r²SCAN+rVV10 predicts that Y/Ta-codoped ZrO<sub>2</sub> in the antipolar Pbca phase, 6.25 cation% Y and 6.25 cation% Ta (in-plane lattice fixed to the polar phase's (001) plane at +2% biaxial strain, most stable orientation of this phase, one Zr<sub>28</sub>Y<sub>2</sub>Ta<sub>2</sub>O<sub>64</sub> special quasirandom structure) has a mean net Bader charge of Y of 2.25 e, a mean net Bader charge of Zr of 2.69 e, a mean net Bader charge of Ta of 3.04 e and a mean net Bader charge of O of -1.34 e.